Simulation summary

| Formula | Space group | System | Functional | V/N [Å^3/atom] |
|---|---|---|---|---|
| Ru$_3$V$_5$ | P4/mmm | +0.75% biaxial strain in the (001) plane | r2SCAN | 13.4 |
| AlIrMgRh | F$\bar{4}$3m | - | PET-OMat-S (machine-learned potential) | 14.2 |
| Lu2NBi | P4/nmm | - | r2SCAN | 21.8 |
| Al$_2$BaO$_6$Zr | P2$_1$/c | +1.2% biaxial strain in the (001) plane | MACE-MPA-0 (machine-learned potential) | 14.4 |